Mg3ZnO4 (I4/mmm) was studied in PBE, where its formation energy from the elements equals -2.38 eV/atom. BiSe$_{3}$ (R3m) was studied in SCAN (remark: doubtful: it includes the strain energy of another functional's geometry), where its formation energy from the elements equals 0.21 eV/atom. Gd$_{4}$Rh$_{9}$Si$_{5}$ (R$\bar{3}$m) was studied in PBE+U, where its formation energy from the elements equals -0.99 eV/atom. Within LDA, GeGa$_{2}$Te$_{4}$ (I$\bar{4}$m2) is found to have a formation energy from the elements of -0.06 eV/atom.